Computed values

With DFT-r2SCAN, we obtain for tetragonal NaMg₄ intermetallic in I4/mmm, No. 139 a density of 1.52 g/cm³, an energy above competing phases of 149 meV/atom, a cohesive energy of 1.44 eV/atom and a states at Fermi level of 0.45 per eV per atom. Calculations on cubic MgHfF₆ (magnesium hafnium fluoride) in Fm-3m, No. 225 with DFT-r2SCAN yield a density of 4.18 g/cm³, an energy above competing phases of -10 meV/atom and a cohesive energy of 5.66 eV/atom. Calculations on hexagonal Te₂Se in P6₃mc, No. 186 with r2SCAN+rVV10 yield a density of 6.07 g/cm³, an energy above competing phases of 56 meV/atom and a cohesive energy of 2.53 eV/atom. Calculations on Al2NbO5 in P-1 with DFT-r2SCAN yield a density of 4.77 g/cm³, an energy above competing phases of 124 meV/atom and a cohesive energy of 6.47 eV/atom. With DFT-r2SCAN, we obtain for triclinic Cu₂HfO₅ (copper hafnium oxide) in P1, No. 1 a density of 6.80 g/cm³, an energy above competing phases of 74 meV/atom, a cohesive energy of 5.29 eV/atom and a states at Fermi level of 0.06 per eV per atom. With DFT-r2SCAN, we obtain for triclinic GaTa₃N₆ (gallium tantalum nitride) in P1, No. 1 a density of 9.29 g/cm³, an energy above competing phases of 150 meV/atom and a cohesive energy of 6.54 eV/atom. With r2SCAN+rVV10, we obtain for orthorhombic CuNiFeS₄ (copper nickel iron sulfide) in Imma, No. 74 a density of 4.78 g/cm³, a cohesive energy of 4.22 eV/atom and a states at Fermi level of 0.326 per eV per atom. With DFT-r2SCAN, we obtain for CaFeCuAs2 in I-4m2 a density of 5.54 g/cm³, a cohesive energy of 3.86 eV/atom and a states at Fermi level of 0.12 per eV per atom. Calculations on ScMgAg in Pnma with DFT-r2SCAN yield a density of 4.83 g/cm³, a cohesive energy of 3.09 eV/atom and a states at Fermi level of 0.564 per eV per atom. Measurements on ScAl3 (Pm-3m) find a density of 3.032 g/cm³ (X-ray density). Calculations on L12 scandium trialuminide with DFT-r2SCAN yield a density of 3.06 g/cm³, an energy above competing phases of -83 meV/atom, a cohesive energy of 4.18 eV/atom and a states at Fermi level of 0.30 per eV per atom. With r2SCAN+U+rVV10, we obtain for monoclinic Bi₂CoO₅ (bismuth cobalt oxide) in C2/m, No. 12 a density of 9.18 g/cm³, an energy above competing phases of 138 meV/atom and a states at Fermi level of 0.25 per eV per atom. Calculations on In2VAsSe6 in P1 with r2SCAN+rVV10 yield a density of 5.05 g/cm³, an energy above competing phases of 44 meV/atom, a cohesive energy of 3.53 eV/atom and a states at Fermi level of 0.12 per eV per atom. Calculations on orthorhombic Ru₂AgP₃ (ruthenium silver phosphide) in Pnma, No. 62 with r2SCAN+rVV10 yield a density of 7.47 g/cm³, an energy above competing phases of 252 meV/atom, a cohesive energy of 4.84 eV/atom and a states at Fermi level of 0.23 per eV per atom. With DFT-r2SCAN, we obtain for orthorhombic YCoHfN₃ (yttrium cobalt hafnium nitride) in Pnma, No. 62 a density of 8.97 g/cm³, an energy above competing phases of 37 meV/atom, a cohesive energy of 6.29 eV/atom and a states at Fermi level of 0.16 per eV per atom. With r2SCAN+rVV10, we obtain for monoclinic V₃Se₄ (vanadium selenide) in C2/m, No. 12 a density of 5.83 g/cm³, a cohesive energy of 4.71 eV/atom and a states at Fermi level of 0.101 per eV per atom. With DFT-r2SCAN, we obtain for orthorhombic Pd₈InBi₂ intermetallic in Immm, No. 71 a density of 11.80 g/cm³, an energy above competing phases of 25 meV/atom, a cohesive energy of 3.94 eV/atom and a states at Fermi level of 0.33 per eV per atom. Calculations on rhombohedral Zr₉C₈Sb₂ in R-3m, No. 166 with DFT-r2SCAN yield a density of 6.57 g/cm³, an energy above competing phases of 14 meV/atom, a cohesive energy of 7.10 eV/atom and a states at Fermi level of 0.21 per eV per atom. In the lab, GeTe (R3m) shows a density of 6.14 g/cm³ and a cohesive energy of 589 kJ/mol (heats of formation). Calculations on α-germanium telluride with r2SCAN+rVV10 yield a density of 6.11 g/cm³, an energy above competing phases of 24 meV/atom and a cohesive energy of 3.31 eV/atom. With DFT-HSE06, we obtain for K10MgSc8GeS20 in P2/m a density of 2.70 g/cm³ and an energy above competing phases of 56 meV/atom. With DFT-r2SCAN, we obtain for trigonal Co₃C₂ (cobalt carbide) in P-3m1, No. 164 a density of 7.56 g/cm³, an energy above competing phases of 114 meV/atom, a cohesive energy of 5.77 eV/atom and a states at Fermi level of 0.40 per eV per atom. Calculations on tetragonal Mn₂TiSi (manganese titanium silicide) in P4/mmm, No. 123 with DFT-r2SCAN yield a density of 6.12 g/cm³, an energy above competing phases of 121 meV/atom, a cohesive energy of 4.33 eV/atom and a states at Fermi level of 0.62 per eV per atom. Calculations on hexagonal ZrCrSi (zirconium chromium silicide) in P-62m, No. 189 with DFT-r2SCAN yield a density of 5.87 g/cm³, an energy above competing phases of 47 meV/atom, a cohesive energy of 5.23 eV/atom and a states at Fermi level of 0.37 per eV per atom. Calculations on orthorhombic Ca₂MoCu intermetallic in Cmcm, No. 63 with DFT-r2SCAN yield a density of 3.65 g/cm³, an energy above competing phases of 86 meV/atom, a cohesive energy of 3.40 eV/atom and a states at Fermi level of 0.68 per eV per atom. With DFT-r2SCAN, we obtain for tetragonal Mn₂GaGe (manganese gallium germanide) in P4/mmm, No. 123 a density of 7.07 g/cm³, an energy above competing phases of 73 meV/atom, a cohesive energy of 3.42 eV/atom and a states at Fermi level of 0.53 per eV per atom. Calculations on rhombohedral Pt₃GeSe₅ in R-3m, No. 166 with r2SCAN+rVV10 yield a density of 9.47 g/cm³, an energy above competing phases of 128 meV/atom, a cohesive energy of 4.37 eV/atom and a states at Fermi level of 0.49 per eV per atom. Calculations on trigonal Cu₂Se₃ (copper selenide) in P-3m1, No. 164 (NSP calculation) with r2SCAN+rVV10 yield a density of 6.03 g/cm³, a cohesive energy of 3.41 eV/atom and a states at Fermi level of 0.492 per eV per atom. Calculations on YCu4Al in F-43m with DFT-r2SCAN yield a density of 6.98 g/cm³, an energy above competing phases of 46 meV/atom, a cohesive energy of 4.17 eV/atom and a states at Fermi level of 0.07 per eV per atom. With DFT-r2SCAN, we obtain for MgPtMoO6 in I41/amd a density of 6.34 g/cm³, an energy above competing phases of 174 meV/atom and a cohesive energy of 5.04 eV/atom. Calculations on orthorhombic GaMnMg₂LaP₄ in Pnma, No. 62 with r2SCAN+rVV10 yield a density of 3.62 g/cm³, an energy above competing phases of 108 meV/atom and a cohesive energy of 3.99 eV/atom. Calculations on tetragonal NaCdBi intermetallic in P4/nmm, No. 129 with r2SCAN+rVV10 yield a density of 6.73 g/cm³, an energy above competing phases of 12 meV/atom, a cohesive energy of 1.99 eV/atom and a states at Fermi level of 0.00 per eV per atom. With r2SCAN+rVV10, we obtain for Ca4HfAs4 in C2/c a density of 5.00 g/cm³, an energy above competing phases of 13 meV/atom and a cohesive energy of 4.45 eV/atom. With DFT-r2SCAN, we obtain for triclinic GaLaSiO₅ in P-1, No. 2 (NSP calculation) a density of 5.30 g/cm³ and a cohesive energy of 6.19 eV/atom.